| crystal | space group | system | functional | result |
|---|---|---|---|---|
| InLiSe2 | #166 | (10-10) surface plane, d_slab = 9.0 Å | r²SCAN | work function φ 5.52 eV |
| GaInAgLa | #216 | (110) surface plane, d_slab = 7.5 Å | HSE | computed band gap Eg 0.00 eV |
| Al4TaTi | #119 | neutral tantalum vacancy, periodic cell with 24 atoms | r²SCAN+D3(BJ) | N(E) within ~0.4 eV of EF 0.396 states/eV per atom |
| Ni5Ta | #216 | - | GGA-PBEsol | length of lattice vector a 6.501 Å |